DFT results

Task: estimate the HSE06 hybrid DFT result for ScAuO₂ in R3̄m (keeping the AgScO₂ lattice).
Answer: ⟨d_NN⟩ 2.080 Å and mean distance d_avg of the 2 nearest atoms from the Au site 2.067 Å

Task: estimate the HSE06 hybrid DFT result for PdV₅ in C2/m ((001) biaxial strain, ε = -2.25%).
Answer: calculated E_g 0.00 eV

Task: estimate the r2SCAN meta-GGA result for Cd4SSe3 in Pmm2.
Answer: m_e* 0.11 mₑ

Q: What does r2SCAN meta-GGA give for ordered AlP₀.₆₂₅As₀.₃₇₅ in Pm?
A: The enthalpy of formation is -0.70 eV/atom.

Task: estimate the TASK result for Co₂IrTi₃ in P3̄m1 (uniaxially strained by +3% along [11̄00]).
Answer: total magnetic moment per atom 0.44 μ_B/atom

Q: What does SevenNet-0 (machine-learned potential) give for SnCu₄Sc in F4̄3m?
A: The volume is 15.0 Å3/atom.

Q: What does HSE06+D3(BJ) give for ordered Hf₀.₇₅Ti₀.₂₅S₂ in R3̄m (remark: doubtful: it includes the strain energy of another functional's geometry)?
A: The enthalpy of formation is -1.76 eV/atom.

Task: estimate the HSE06 hybrid DFT result for Pd₂LaSb in Fm3̄m.
Answer: calculated E_g 0.00 eV

Task: estimate the LAK result for Al₄CO₄ in Cmc2₁ (+6.75% shear, axes [010] and [100]).
Answer: median of the energy distribution of optical transitions 10.06 eV

Task: estimate the vdW-DF2 result for IrMnLaP₂ in F222.
Answer: DOS near E_F (about ±0.4 eV) 0.621 states/eV per atom

Task: estimate the HISS+SOC result for Be₂Hg₃Se₄Te in Imm2 (keeping the Cd₃Be₂Se₄Te lattice).
Answer: calculated lowest direct bandgap 0.882 eV

Task: estimate the TM result for Al₂Cu₃Ti₅ in P3m1.
Answer: DOS near E_F (about ±0.2 eV) 0.794 states/eV per atom